Calculated properties

ligand exchange reaction [Ga(H2O)6]³⁺ + CH3S⁻ → [Ga(CH3S)(H2O)5]²⁺ + H2O in water, ligand, in any protonation state: methanethiolate
functional: LC-ωPBE-D3(BJ)/SMD//B3LYP-D4 with no outer waters
remark: the same calculation in ωB97M-V/SMD missed its lab check; the method's mean absolute error on like measurements is 8.8 log units
lg K for complex formation at 25 °C: 23.1

native cobalt oxide, modelled as wurtzite CoO(0001) with 5.7 bridging OH/nm², H2 adsorbed, supercell area 1.40 nm², p_gas = 10 Pa
functional: transition-state theory on rev-vdW-DF2//r2SCAN+rVV10
remark: not checked against measurements; this method nearly closes the oxide's gap
log10(θ) at adsorption-desorption equilibrium for the intact molecule, 250 °C, reactions ignored: -8.2

gas-phase reaction BH(NMe2)2 → B(NMe2)2 + H
functional: ωB97M-V//PBE0-D3(BJ)
remark: not checked against measurements
bond dissociation enthalpy at 298 K: 449.1 kJ/mol
Gibbs free energy of reaction at 298 K and 1 bar: 413 kJ/mol
Gibbs free energy of reaction at 500 K and 1 bar: 387 kJ/mol
Gibbs free energy of reaction at 700 K and 1 bar: 361 kJ/mol

the reaction Rh(acac)3* + H* → Rh(acac)2* + Hacac* on Al/Rh-terminated RhAl(110), Hacac: acetylacetone (enol), acac: acetylacetonate
functional: RPBE//rev-vdW-DF2
remark: a lower path, on which other bonds change too, may exist; only an estimate, as no saddle converged
E_act vs. separately adsorbed reactants: 0.91 eV